Crystal	Symmetry	Case	Method	Cubic-to-harmonic force ratio in percent at classical thermal displacements	% of heat-carrying phonon scattering from 4ph processes	Coherence contribution to lattice thermal conductivity in percent
monoclinic CrLiO8W2	C2/c	at 600 K	r2SCAN+U	19	13	24